amorphous InGaZnO4 of low density (5.53 g/cm³), O atom (neighbours Zn at 1.93 Å (which has 4 O), Zn at 2.01 Å (4 O), In at 2.17 Å (5 O), In at 2.43 Å (5 O)), defect-free, quenched sample 1, 1 eV broadening, energy scale calibrated to ZnO's measured peak
functional: r2SCAN with half a core hole
remark: not checked against measurements; a learned potential made the glass
peak photoabsorption cross section in the single-peaked O K-edge spectrum: 1.10 Mb